First-principles data

Zr3Si5 on Si, 1/3 B in plane 2, doped to 2.5 × 10²⁰ cm⁻³ was studied in VASP (PBE), where its n-type barrier height φ_Bn equals 0.211 eV, its Fermi-level depth (in the slab's own bands) equals 0.00 eV and its log10 of the p-type specific contact resistivity equals -8.63 Ω cm².
Within our DFT code (PBE), B-type NiSi2/Si (doping 2.5 × 10²⁰ cm⁻³) is found to have an n-type barrier height φ_Bn of 0.461 eV, an ideal work of adhesion of 2.28 J m-2, a Fermi-level depth (in the slab's own bands) of 0.00 eV and a log10 of the p-type specific contact resistivity of -8.98 Ω cm².